Calculated properties

crystal  space group  system  method  remark  ¹⁷⁷Hf HFC principal value Aii (lowest in magnitude) [MHz]  ¹⁷⁷Hf A-tensor eigenvalue of intermediate magnitude [MHz]  hafnium-177 hyperfine interaction tensor eigenvalue farthest from zero [MHz]
monoclinic HfO2  P21/c  Sr on Hf's site next to W on Hf's site, charge -2, spin 1, about C1 symmetry, nucleus: Hf with 7 O at 2.04 to 2.24 Å, 3.53 Å from the atom with the most spin  HSE06  hardly checked against measurements for such a metal; the isotropic part lacks core polarization  3.96  4.33  4.78